B3LYP-D4/C-PCM gives the second intermediate in the aqueous cleavage of the Ga-O bond of Ga(OH)2(H2O)-OZn(OH)(H2O)2 (a cluster model of an oxide of In, Ga, Zn or Sn, such as IGZO or ITO) by oxalic acid (3 further explicit waters, etchant at 1 mol/L, a path on which the metal first binds the new group; at this point: with the bond whole and a new group other than water on the metal) a Ga-O bond distance (bond to the leaving group) of 1.954 Å. scalar-relativistic r2SCAN gives the As + Re system (two neutral atoms in free space) (lowest electronic state located, positive if the negative end points away from Re) a dipole moment with the atoms 0.8 Å apart of -2.13 D, a dipole moment with the atoms 0.9 Å apart of -1.85 D, a dipole moment with the atoms 1 Å apart of -1.50 D, a dipole moment with the atoms 1.1 Å apart of -1.11 D, a dipole moment with the atoms 1.2 Å apart of -0.83 D and a dipole moment with the atoms 1.3 Å apart of -1.30 D.